We ran GGA-PBEsol on TiMoRu3Co3 (P-4m2) and found that its density of states within about 0.2 eV of the Fermi level is 1.045 states/eV per atom, its shear modulus (Hill average) is 134.8 GPa, its Young's modulus (Hill average) is 347.9 GPa, its elastic constant C11 is 392.2 GPa, its elastic constant C12 is 222.9 GPa and its elastic constant C13 is 220.8 GPa.